Calculated properties

O interstitial near the Al2O3/Al0.25Ga0.75N(0001) interface, 0.9 Å into the amorphous Al2O3 from interface 1, the Ga face, (0001), of Al0.25Ga0.75N against Al2O3, bonded to 3 Al at charge +1, bonded to 3 Al at charge -2 by HSE06 (remark: one site in one model; the defect moves or rebonds away from this site; its depth differs with its charge; this method missed its lab check) => Hubbard U of the defect level, U_eff, with q = 0 as the middle charge state 1.31 eV
O_i near the interfaces of Hf0.5Zr0.5O2 with a SiO2 interlayer on Si(001), in amorphous SiO2, 0.9 Å from interface 1 (SiO2 on the top Si(001) surface), bonded to 2 Si for q = +1 and 2 Si for q = -2 by TASK (remark: one site in one model; its rebonding leaves an atom further out short of a bond; the defect moves or rebonds away from this site; not converged with the cell's size; its depth differs with its charge; the same calculation in HSE06 missed its lab check) => Hubbard U of the defect level, U_eff, with q = -1 as the middle charge state -2.23 eV
W on Ga's site near the interface of amorphous HfO2 on amorphous InGa3Zn2O8, 0.9 Å into the amorphous InGa3Zn2O8 from interface 2, at a site bonded to 4 O by HISS (remark: one site in one model; includes a wider rearrangement of the stack) => Hubbard U of the defect level, U_eff, with q = +1 as the middle charge state -0.64 eV
Si on Hf's site near the interface of monoclinic HfO2(001) on amorphous SiO2, m-HfO2, 5.8 Å from interface 1, 7×O coordination by TASK (remark: one site in one model; the same calculation in HSE06 missed its lab check) => Hubbard U of the defect level, U_eff, with q = -1 as the middle charge state 0.25 eV
B substituting for Si close to the interface of SiO2 with the polar 4H-SiC surfaces, interface 2: SiO2 on C-face 4H-SiC(000-1), depth in SiC: 1.5 Å, nearest neighbors of site: 4 C by HSE06 (remark: one site in one model; this method missed its lab check) => Hubbard U of the defect level, U_eff, with q = 0 as the middle charge state 0.26 eV
interstitial O near the interface of Al2SiO5 on GaN(0001), 0.0 Å into the amorphous Al2SiO5 from interface 2, the N face, (000-1), of GaN against Al2SiO5, bonded to 1 Al + 3 Ga at charge +2, bonded to 1 Ga + 2 Si at charge -2 by r2SCAN (remark: one site in one model; the same calculation in HSE06 missed its lab check) => Hubbard U of the defect level, U_eff, with q = -1 as the middle charge state -0.33 eV
hydrogen interstitial near the heterointerface of an amorphous HfO2 film on amorphous In2O3, within amorphous In2O3, 0.6 Å off interface 1, attached to 1 O in charge state q = +1, to 2 Hf and 1 In in charge state q = -1 by r2SCAN (remark: one site in one model; its depth differs with its charge; the same calculation in HSE06 missed its lab check) => Hubbard U of the defect level, U_eff, with q = 0 as the middle charge state -3.92 eV
chlorine interstitial near the heterointerface of an amorphous HfO2 film on amorphous InGaZn4O7, 3.2 Å into the amorphous InGaZn4O7 from interface 2, bonded to 3 Hf + 1 In + 1 Zn at charge +3, bonded to 2 Zn at charge -1 by HSE06 (remark: one site in one model; not converged with the cell's size; this method missed its lab check) => Hubbard U of the defect level, U_eff, with q = 0 as the middle charge state -0.11 eV
O_i near the Al2O3/4H-SiC(0001) interface, interface 2 of Al2O3 on C-face 4H-SiC (000-1), 5.0 Å into the 4H-SiC, coordinated by 1 C and 2 Si in charge state +2 and by 3 Si in charge state -2 by HISS (remark: one site in one model; involves a charge that breaks a bond of the interface's own; the same calculation in HSE06 missed its lab check) => Hubbard U of the defect level, U_eff, with q = 0 as the middle charge state 2.21 eV, Hubbard U of the defect level, U_eff, with q = -1 as the middle charge state 0.85 eV
interstitial O near the interface of SiO2 on Si0.75Ge0.25(110) strained to Si, 3.3 Å into the amorphous SiO2 from interface 1, bonded to 2 Si at charge 0, bonded to 2 Si at charge -2 by HSE06 (remark: one site in one model; its rebonding leaves an atom further out short of a bond; not converged with the cell's size; this method missed its lab check) => Hubbard U of the defect level, U_eff, with q = -1 as the middle charge state 0.58 eV
Zn_Hf defect near the interface between amorphous HfO2 and the amorphous InGaZnO4 beneath it, z = 1.3 Å into a-HfO2 (z = 0 at interface 2), bonding neighbors: 6 O by TASK (remark: one site in one model; includes a wider rearrangement of the stack; involves a charge at which the stack's own anions bond to each other; the same calculation in HSE06 missed its lab check) => Hubbard U of the defect level, U_eff, with q = +1 as the middle charge state 0.08 eV, Hubbard U of the defect level, U_eff, with q = 0 as the middle charge state 0.73 eV, Hubbard U of the defect level, U_eff, with q = -1 as the middle charge state -0.44 eV
Ga vacancy near the interface of coherently strained Al0.5Ga0.5N on GaN(0001), in GaN, 6.2 Å from interface 1 (GaN (0001), Ga face, against Al0.5Ga0.5N), 4 N neighbours by TASK (remark: one site in one model; the defect moves or rebonds away from this site; a broken-symmetry spin state; the same calculation in HSE06 missed its lab check) => Hubbard U of the defect level, U_eff, with q = +2 as the middle charge state -0.75 eV, Hubbard U of the defect level, U_eff, with q = +1 as the middle charge state 0.37 eV
arsenic vacancy near the HfO2/GaAs(110) interface, 3.1 Å into the GaAs from interface 1, the upper (110) face of GaAs against HfO2, site bonded to 4 Ga by TASK (remark: one site in one model; the defect moves or rebonds away from this site; the same calculation in HSE06 missed its lab check) => Hubbard U of the defect level, U_eff, with q = 0 as the middle charge state -0.41 eV, Hubbard U of the defect level, U_eff, with q = -1 as the middle charge state 1.13 eV
near-interface O vacancy in SiO2/Si(110), z = 4.3 Å into a-SiO2 (z = 0 at interface 1), bonding neighbors: 2 Si by TASK (remark: one site in one model; the same calculation in HSE06 missed its lab check) => Hubbard U of the defect level, U_eff, with q = +1 as the middle charge state -2.44 eV
interstitial O in amorphous In-Ga-Zn oxide (In:Ga:Zn = 3:2:1), at a site where it rests at charge 0 as a peroxide ion, with O bonded to Ga at 1.88 Å, In at 2.26 Å, and O bonded to In at 2.10 Å, In at 2.24 Å by HSE06 (relaxed in HSE06) (remark: a learned potential made the glass; not checked against measurements, and a related check on crystals missed; one site in one model) => effective Hubbard correlation energy U of the defect -1.16 eV
vacancy on the Ga site near the interface of HfO2 and GaN (0001), depth 0.9 Å in GaN, interface 1 = Ga-polar (0001) GaN meeting HfO2, 3 N + 1 O nearest neighbours by HSE06 (remark: one site in one model; includes a wider rearrangement of the stack; this method missed its lab check) => Hubbard U of the defect level, U_eff, with q = -1 as the middle charge state 0.17 eV